amorphous In-Ga-O with In:Ga = 1:2, O atom (bonded to 1 In and 2 Ga; 1.82 Å from the defect) at interstitial H (charge -1; as a hydroxyl; nearest metals Ga at 2.4 Å, Ga at 2.6 Å, In at 2.6 Å, Ga at 2.7 Å and In at 3.0 Å) by DFT-r2SCAN (remark: not checked against measurements; a learned potential made the glass; metals trap two of the electrons, and in HSE06 such forms are almost never as stable as charge +1; without the cell's charged background, about 0.2 eV higher per unit of positive charge; with the core hole its sign may differ) => O 1s XPS binding energy shift (initial-state approximation) referenced to the mean of all O sites in the defect-free film -0.35 eV, O 1s binding energy shift in the initial-state approximation, relative to the same atom without the defect 0.13 eV
a-InGaZnO (In:Ga:Zn = 3:2:1), O atom (neighbours Ga at 1.79 Å (which has 4 O), Zn at 1.99 Å (5 O), In at 2.17 Å (6 O); 3.92 Å from the defect) at an O vacancy (charge 0; the missing O was bonded to 2 In, 1 Ga and 1 Zn; nearest metals In at 1.7 Å, Ga at 1.8 Å, Zn at 2.2 Å, In at 2.4 Å and In at 3.4 Å) by DFT-r2SCAN (remark: not checked against measurements; a learned potential made the glass; with the core hole its sign may differ) => O 1s XPS binding energy shift (initial-state approximation) referenced to the mean of all O sites in the defect-free film -0.39 eV, O 1s binding energy shift in the initial-state approximation, relative to the same atom without the defect -0.61 eV
amorphous Ga-Zn-O with Ga:Zn = 2:1, O atom (bonded to 2 Ga and 1 Zn; 3.56 Å from the defect) at an O vacancy with one H 2.6 Å away (charge -1; as H on metal; the missing O was bonded to 3 Ga; the metals nearest to the vacant site are Ga at 1.4 Å, Ga at 1.6 Å, Ga at 2.2 Å, Ga at 3.4 Å and Zn at 3.4 Å) by DFT-r2SCAN (remark: not checked against measurements; a learned potential made the glass; metals trap two of the electrons; without the cell's charged background, about 0.2 eV higher per unit of positive charge; with the core hole its sign may differ) => O 1s XPS binding energy shift (initial-state approximation) referenced to the mean of all O sites in the defect-free film -0.31 eV, O 1s binding energy shift in the initial-state approximation, relative to the same atom without the defect 0.02 eV
a-InGaZnO (In:Ga:Zn = 1:3:6), O atom (bonded to 1 In, 1 Ga and 2 Zn; to 1 In, 2 Ga and 1 Zn without the defect; 1.65 Å from the defect) at an O vacancy (charge +2; the missing O was bonded to 1 Ga and 3 Zn; nearest metals Zn at 2.0 Å, Zn at 2.0 Å, Ga at 2.2 Å, Zn at 2.8 Å and Ga at 3.0 Å) by DFT-r2SCAN (remark: not checked against measurements; a learned potential made the glass; includes a lasting rearrangement of the glass; without the cell's charged background, about 0.2 eV higher per unit of positive charge; with the core hole its sign may differ) => O 1s XPS binding energy shift (initial-state approximation) referenced to the mean of all O sites in the defect-free film 0.11 eV, O 1s binding energy shift in the initial-state approximation, relative to the same atom without the defect 0.12 eV
a-InGaZnO (In:Ga:Zn = 1:4:1), O atom (bonded to 2 In and 1 Ga; to 2 In and 2 Ga without the defect; 3.56 Å from the defect) at an O vacancy holding two H (charge +2; as one H on metal and a hydroxyl; the missing O was bonded to 3 Ga; nearest metals Ga at 1.5 Å, Zn at 2.9 Å, Ga at 3.0 Å, Ga at 3.0 Å and Ga at 3.0 Å) by DFT-r2SCAN (remark: not checked against measurements; a learned potential made the glass; includes a lasting rearrangement of the glass; without the cell's charged background, about 0.2 eV higher per unit of positive charge; with the core hole its sign may differ) => O 1s XPS binding energy shift (initial-state approximation) referenced to the mean of all O sites in the defect-free film -0.26 eV, O 1s binding energy shift in the initial-state approximation, relative to the same atom without the defect -0.09 eV
amorphous In-Zn-O with In:Zn = 2:1, O atom (bonded to 2 In and 1 Zn; to 3 In and 1 Zn without the defect; 1.77 Å from the defect) at interstitial H (charge +1; as a hydroxyl; nearest metals Zn at 2.4 Å, In at 2.6 Å, In at 2.7 Å, In at 2.7 Å and Zn at 3.0 Å) by DFT-r2SCAN (remark: not checked against measurements; a learned potential made the glass; includes a lasting rearrangement of the glass; without the cell's charged background, about 0.2 eV higher per unit of positive charge; with the core hole its sign may differ) => O 1s XPS binding energy shift (initial-state approximation) referenced to the mean of all O sites in the defect-free film -0.27 eV, O 1s binding energy shift in the initial-state approximation, relative to the same atom without the defect -0.51 eV
amorphous Ga-Zn-O with Ga:Zn = 1:2, O atom (bonded to 1 Ga and 2 Zn; to 1 Ga and 3 Zn without the defect; 3.71 Å from the defect) at an O vacancy (charge +2; the missing O was bonded to 3 Zn; nearest metals Zn at 1.8 Å, Zn at 1.9 Å, Ga at 3.0 Å, Ga at 3.1 Å and Ga at 3.2 Å) by DFT-r2SCAN (remark: not checked against measurements; a learned potential made the glass; includes a lasting rearrangement of the glass; without the cell's charged background, about 0.2 eV higher per unit of positive charge; with the core hole its sign may differ) => O 1s XPS binding energy shift (initial-state approximation) referenced to the mean of all O sites in the defect-free film -0.05 eV, O 1s binding energy shift in the initial-state approximation, relative to the same atom without the defect -0.24 eV
amorphous Ga-Zn-O with Ga:Zn = 1:1, O atom (bonded to 3 Ga; 3.65 Å from the defect) at interstitial H (charge -1; as H on metal; nearest metals Zn at 1.7 Å, Zn at 1.7 Å, Zn at 3.2 Å, Ga at 3.3 Å and Ga at 3.3 Å) by DFT-r2SCAN (remark: not checked against measurements; a learned potential made the glass; usually not the lowest form at this charge; without the cell's charged background, about 0.2 eV higher per unit of positive charge; with the core hole its sign may differ) => O 1s XPS binding energy shift (initial-state approximation) referenced to the mean of all O sites in the defect-free film 0.42 eV, O 1s binding energy shift in the initial-state approximation, relative to the same atom without the defect 0.03 eV
amorphous In-Ga oxide (In:Ga = 1:5), O atom (bonded to 1 In and 2 Ga; 2.94 Å from the defect) at an O vacancy (charge +2; the missing O was bonded to 1 In and 2 Ga; nearest metals Ga at 2.2 Å, Ga at 2.4 Å, Ga at 2.8 Å, Ga at 2.8 Å and In at 2.9 Å) by DFT-r2SCAN (remark: not checked against measurements; a learned potential made the glass; without the cell's charged background, about 0.2 eV higher per unit of positive charge; with the core hole its sign may differ) => O 1s XPS binding energy shift (initial-state approximation) referenced to the mean of all O sites in the defect-free film 0.64 eV, O 1s binding energy shift in the initial-state approximation, relative to the same atom without the defect 0.35 eV
amorphous Ga-Zn-O with Ga:Zn = 5:1, O atom (bonded to 3 Ga and 1 Zn; to 2 Ga and 2 Zn without the defect; 3.73 Å from the defect) at interstitial H (charge -1; as a hydroxyl; nearest metals Ga at 2.3 Å, Ga at 2.4 Å, Ga at 2.6 Å, Ga at 2.7 Å and Zn at 3.1 Å) by DFT-r2SCAN (remark: not checked against measurements; a learned potential made the glass; metals trap two of the electrons; without the cell's charged background, about 0.2 eV higher per unit of positive charge; with the core hole its sign may differ) => O 1s XPS binding energy shift (initial-state approximation) referenced to the mean of all O sites in the defect-free film -0.12 eV, O 1s binding energy shift in the initial-state approximation, relative to the same atom without the defect 0.34 eV
amorphous In-Ga-O with In:Ga = 2:1, O atom (bonded to 3 In and 1 Ga; 2.85 Å from the defect) at interstitial H (charge -1; as H on metal; nearest metals In at 1.8 Å, In at 2.0 Å, Ga at 2.7 Å, In at 3.5 Å and In at 3.6 Å) by DFT-r2SCAN (remark: not checked against measurements; a learned potential made the glass; usually not the lowest form at this charge; includes a lasting rearrangement of the glass; without the cell's charged background, about 0.2 eV higher per unit of positive charge; with the core hole its sign may differ) => O 1s XPS binding energy shift (initial-state approximation) referenced to the mean of all O sites in the defect-free film 0.22 eV, O 1s binding energy shift in the initial-state approximation, relative to the same atom without the defect 0.04 eV